DFT results

PBEsol+SOC run on V2Al3Zn3 [C222] (remark: doubtful: the cell and its end members may not have kept one structure) finished: mixing enthalpy with respect to I4/mmm VAl3 and I4/mmm VZn3 = -2.370 meV/atom